First-principles data

PW6B95-D3(BJ)//ωB97X-D3(BJ) gives the gas-phase ligand-exchange reaction NbI₅ + SiCl₄ → NbClI₄ + SiCl₃I (remark: not checked against measurements) a 298 K reaction enthalpy of 14.6 kJ mol⁻¹.
r2SCAN gives Ti on Ga's site next to interstitial O in β-Ga2O3 in C2/m (charge +1, on the Ga site with 6 O at 1.94 to 2.07 Å and the O site with 3 Ga at 1.84 to 1.94 Å) a Q_Ga (Bader, single atom at r = 2.7 Å from the defect centre) of 1.95 e, a Q_Ga (Bader, single atom at r = 2.8 Å from the defect centre) of 1.92 e, a 2-atom average of the O net atomic charge (Bader) at 2.9 Å from the defect center of -1.27 e, a q_Bader(Ga) for one atom 3.0 Å from the defect center (lower of 2 distinct values at this distance) of 1.92 e, a net Bader charge of one gallium atom located 3.0 Å from the center of the defect, for the higher-valued of 2 kinds of site there of 1.99 e and a Q_O (Bader, single atom at r = 3.0 Å from the defect centre) of -1.29 e.
optB88-vdW on rev-vdW-DF2 geometries gives an ordered monolayer of the silanetriol C2H8O3Si (O-H* + R-Si(OH)3 → O-Si(OH)2R* + H2O, R = ethyl) on 4H-SiC(0001), with one OH on each top Si atom (4.07 molecules per nm², 1 per cell) (remark: this kind of calculation missed its lab check; on the hexagonally stacked one of this polytype's two terraces; such changes were mostly too negative; the silanes aren't cross-linked; the uncoated slab has two close forms, which differ in work function) a ΔΦ (vacuum level shift, no band bending) of -0.09 eV.
harmonic transition-state theory on optB88-vdW//rev-vdW-DF2 gives WO₂* → WO* + O* on Si-terminated tetragonal WSi₂(112) with 12.1 O/nm² preadsorbed (surface cell area 1.24 nm²) (remark: the same calculation in rev-vdW-DF2 missed its lab check on clean surfaces' barriers; the surface itself rearranges; the layer rearranges into a higher form than its reference, and a lower one may exist; may include a further rebuilding of the surface; no saddle, and the path may rise further) a log10 of the reverse rate constant in s⁻¹ at 300 °C, per site at unit coverages of 4.6.
r²SCAN molecular dynamics gives a PKA on the W sublattice of WSe₂ (2H phase, Se coordination 6, 150 atoms, 0 K, r2SCAN+rVV10 a and c, Miller-Bravais recoil direction [1 -0.71 -0.29 -0.73], 24° from the nearest bond, impact parameter 1.0 Å relative to the Se atom 2.3 Å ahead) (remark: not checked against measurements; from the kinematics of one head-on collision with a free atom) a threshold H ion energy for any lasting displacement damage of 1200 eV, a threshold He ion energy for any lasting displacement damage of 312 eV, a threshold B ion energy for any lasting displacement damage of 124 eV, a threshold F ion energy for any lasting displacement damage of 76.6 eV, a threshold Ar ion energy for any lasting displacement damage of 44.3 eV and a threshold As ion energy for any lasting displacement damage of 31.6 eV.
r²SCAN on HSE06 geometries gives the (N_O + N_O) complex in HfZrO₄ in Pc (polar orthorhombic phase, Hf and Zr in alternate (001) planes, charge -1, spin 1/2, on the O site with 2 Hf and 1 Zr at a mean 2.11 Å and the O site with 2 Hf and 2 Zr at a mean 2.19 Å, about C1 symmetry, nucleus: N with 2 Zr at 2.09 to 2.20 Å and 2 Hf at 2.11 to 2.18 Å, part of the defect, 2.84 Å from the atom with the most spin) (remark: this charge is never the stable one) a CQ(¹⁴N) of -1.03 MHz and a Voronoi atomic spin population ρ of 0.073 electrons.
r²SCAN on HSE06 geometries predicts that the (C_O + Mg_Zr) complex in monoclinic ZrO₂ (charge +1, spin 1/2, on the O site with 3 Zr at a mean 2.09 Å, about C1 symmetry, nucleus: O with 1 C at 1.40 Å and 2 Zr at 2.12 to 2.17 Å, 1.4 Å from the atom with the most spin) (remark: this charge is never the stable one; in a test radical the isotropic part was over 25% off the all-electron value) has an isotropic hyperfine interaction with the oxygen-17 nucleus of -16.9 MHz and a ¹⁷O anisotropic HFCC A_aniso (A∥ = A_iso + 2A_aniso) of -13.6 MHz.
HISS predicts that a near-interface V_O–N defect in the Al₂SiO₅/GaN(0001) stack (Ga-face (0001) GaN/a-Al₂SiO₅ interface 1, 0.8 Å into the Al₂SiO₅) (remark: one site in one model; a metastable level in HSE06; the same calculation in HSE06 missed its lab check) has an energy of the +2/+1 transition level relative to the valence-band edge of GaN of 2.23 eV and an energy of the +1/0 transition level relative to the valence-band edge of GaN of 0.92 eV.